Computed values

At the GGA-PBEsol level, Ir<sub>4</sub>GdMg [F-43m, #216] (on the lattice of MgGdNi4) shows a net magnetic moment of 1.15 μB per atom.